{"formula": "rutile tin(IV) oxide", "sg": "P42/mnm, no. 136", "case": "Ga-on-Sn substitution complexed with a vacant O site, charge +2, spin 1/2, about Cs symmetry, nucleus: O with 1 Ga at 1.96 Å and 2 Sn at 2.11 Å, 2.74 Å from the atom with the most spin, mean of 2 alike", "xc": "HSE", "smallest-magnitude principal value of the ¹⁷O hyperfine tensor [MHz]": 0.86, "intermediate-magnitude principal value of the ¹⁷O hyperfine tensor [MHz]": 1.08, "¹⁷O HFC principal value Aii (greatest in magnitude) [MHz]": -15.8, "A_iso^core(¹⁷O) [MHz]": 4.36}
{"formula": "monoclinic hafnium(IV) oxide", "sg": "P21/c, no. 14", "case": "S-on-O substitution complexed with a Sc-on-Hf substitution, charge 0, spin 1/2, on the O site with 3 Hf at a mean 2.08 Å, about C1 symmetry, nucleus: O with 3 Hf at 2.07 to 2.13 Å, 2.62 Å from the atom with the most spin", "xc": "HSE", "remark": "this charge is never the stable one", "smallest-magnitude principal value of the ¹⁷O hyperfine tensor [MHz]": -1.23, "intermediate-magnitude principal value of the ¹⁷O hyperfine tensor [MHz]": -1.42, "¹⁷O HFC principal value Aii (greatest in magnitude) [MHz]": -12.9, "A_iso^core(¹⁷O) [MHz]": 2.97}
{"formula": "bixbyite In2O3", "sg": "Ia-3", "case": "Pd on In's site, charge 0, spin 1/2, on the In site with 6 O at a mean 2.18 Å, about Ci symmetry, nucleus: O with 1 Pd at 2.06 Å and 3 In at 2.17 to 2.24 Å, 2.06 Å from the atom with the most spin, mean of 2 alike", "xc": "HSE", "smallest-magnitude principal value of the ¹⁷O hyperfine tensor [MHz]": -10.5, "intermediate-magnitude principal value of the ¹⁷O hyperfine tensor [MHz]": -10.7, "¹⁷O HFC principal value Aii (greatest in magnitude) [MHz]": -20.7, "A_iso^core(¹⁷O) [MHz]": 2.02}
{"formula": "alpha-quartz GeO2", "sg": "P3121", "case": "Hf on Ge's site next to a vacancy of Ge, charge -1, spin 1/2, about C1 symmetry, nucleus: O with 1 Ge at 1.70 Å and 1 Hf at 2.02 Å, part of the defect, 3.42 Å from the atom with the most spin", "xc": "HSE", "smallest-magnitude principal value of the ¹⁷O hyperfine tensor [MHz]": 0.20, "intermediate-magnitude principal value of the ¹⁷O hyperfine tensor [MHz]": 0.28, "¹⁷O HFC principal value Aii (greatest in magnitude) [MHz]": -0.39, "A_iso^core(¹⁷O) [MHz]": 0.00}
{"formula": "B1 magnesium monoxide", "case": "Pd-on-Mg substitution, charge -1, spin 1/2, about D4h symmetry, nucleus: O with 5 Mg at 1.99 to 2.12 Å and 1 Pd at 2.24 Å, 2.24 Å from the atom with the most spin, mean of 4 alike", "xc": "HSE", "smallest-magnitude principal value of the ¹⁷O hyperfine tensor [MHz]": -35.8, "intermediate-magnitude principal value of the ¹⁷O hyperfine tensor [MHz]": -35.8, "¹⁷O HFC principal value Aii (greatest in magnitude) [MHz]": -66.2, "A_iso^core(¹⁷O) [MHz]": 7.48}
{"formula": "baddeleyite (zirconium(IV) oxide)", "case": "Sc-on-Zr substitution complexed with a Ta-on-Zr substitution, charge -1, spin 1/2, about C1 symmetry, nucleus: O with 3 Zr at 2.15 to 2.27 Å and 1 Ta at 2.16 Å, 2.16 Å from the atom with the most spin", "xc": "HSE", "smallest-magnitude principal value of the ¹⁷O hyperfine tensor [MHz]": 3.90, "intermediate-magnitude principal value of the ¹⁷O hyperfine tensor [MHz]": 5.43, "¹⁷O HFC principal value Aii (greatest in magnitude) [MHz]": -6.64, "A_iso^core(¹⁷O) [MHz]": 1.49}
{"formula": "tetragonal strontium titanium trioxide", "case": "Tc-on-Ti substitution, charge -1, spin 1, about C2h symmetry, nucleus: O with 2 Ti at 1.91 to 2.00 Å and 2 Sr at 2.65 to 2.71 Å, 4.42 Å from the atom with the most spin, mean of 4 alike", "xc": "HSE", "remark": "some of the distortion may be the host's own", "smallest-magnitude principal value of the ¹⁷O hyperfine tensor [MHz]": -0.21, "intermediate-magnitude principal value of the ¹⁷O hyperfine tensor [MHz]": -0.23, "¹⁷O HFC principal value Aii (greatest in magnitude) [MHz]": -1.27, "A_iso^core(¹⁷O) [MHz]": 0.32}
{"formula": "HfZrO4", "sg": "Pc", "case": "Al on Hf's site next to N on O's site, polar orthorhombic phase, Hf and Zr in alternate (001) planes, charge -1, spin 1/2, on the O site with 2 Hf and 1 Zr at a mean 2.11 Å, about C1 symmetry, nucleus: O with 1 Hf at 2.02 Å and 2 Zr at 2.02 to 2.12 Å, 2.9 Å from the atom with the most spin", "xc": "HSE", "remark": "this charge is never the stable one", "smallest-magnitude principal value of the ¹⁷O hyperfine tensor [MHz]": -4.38, "intermediate-magnitude principal value of the ¹⁷O hyperfine tensor [MHz]": -4.47, "¹⁷O HFC principal value Aii (greatest in magnitude) [MHz]": -12.6, "A_iso^core(¹⁷O) [MHz]": 1.97}
{"formula": "corundum (aluminum(III) oxide)", "case": "C-on-Al substitution complexed with a C-on-Al substitution, charge +3, spin 1/2, about C1 symmetry, nucleus: O with 3 Al at 1.80 to 1.84 Å, 2.63 Å from the atom with the most spin", "xc": "HSE", "smallest-magnitude principal value of the ¹⁷O hyperfine tensor [MHz]": -1.40, "intermediate-magnitude principal value of the ¹⁷O hyperfine tensor [MHz]": -1.48, "¹⁷O HFC principal value Aii (greatest in magnitude) [MHz]": -16.6, "A_iso^core(¹⁷O) [MHz]": 3.85}
{"formula": "α-quartz silicon(IV) oxide", "sg": "P3221, no. 154", "case": "Al-on-Si substitution complexed with a Sn-on-Si substitution, charge +1, spin 1, about C1 symmetry, nucleus: O with 2 Si at 1.59 to 1.64 Å, 4.72 Å from the atom with the most spin", "xc": "HSE", "remark": "HSE06, which gave the structure, may spread the hole too far", "smallest-magnitude principal value of the ¹⁷O hyperfine tensor [MHz]": 1.04, "intermediate-magnitude principal value of the ¹⁷O hyperfine tensor [MHz]": 1.16, "¹⁷O HFC principal value Aii (greatest in magnitude) [MHz]": -22.2, "A_iso^core(¹⁷O) [MHz]": 6.34}
{"formula": "rutile TiO2", "sg": "P42/mnm", "case": "Ir on Ti's site, charge 0, spin 1/2, about C2h symmetry, nucleus: O with 2 Ti at 1.95 to 1.97 Å and 1 Ir at 1.98 Å, 1.98 Å from the atom with the most spin, mean of 2 alike", "xc": "HSE", "smallest-magnitude principal value of the ¹⁷O hyperfine tensor [MHz]": 5.10, "intermediate-magnitude principal value of the ¹⁷O hyperfine tensor [MHz]": 6.63, "¹⁷O HFC principal value Aii (greatest in magnitude) [MHz]": -26.5, "A_iso^core(¹⁷O) [MHz]": 8.07}
{"formula": "zircon-type hafnium(IV) silicate", "case": "F-on-O substitution complexed with a N-on-O substitution, charge -1, spin 1/2, about Cs symmetry, nucleus: O with 1 Si at 1.64 Å and 2 Hf at 2.07 to 2.34 Å, 2.88 Å from the atom with the most spin, mean of 2 alike", "xc": "HSE", "remark": "this charge is never the stable one", "smallest-magnitude principal value of the ¹⁷O hyperfine tensor [MHz]": -36.8, "intermediate-magnitude principal value of the ¹⁷O hyperfine tensor [MHz]": -36.9, "¹⁷O HFC principal value Aii (greatest in magnitude) [MHz]": -64.4, "A_iso^core(¹⁷O) [MHz]": 6.78}
{"formula": "hexagonal lanthanum sesquioxide", "sg": "P-3m1, no. 164", "case": "Mn-on-La substitution, charge -1, spin 5/2, about C3v symmetry, nucleus: O with 1 Mn at 2.15 Å and 3 La at 2.33 Å, 2.15 Å from the atom with the most spin", "xc": "HSE", "smallest-magnitude principal value of the ¹⁷O hyperfine tensor [MHz]": -6.27, "intermediate-magnitude principal value of the ¹⁷O hyperfine tensor [MHz]": -6.27, "¹⁷O HFC principal value Aii (greatest in magnitude) [MHz]": -9.74, "A_iso^core(¹⁷O) [MHz]": 1.47}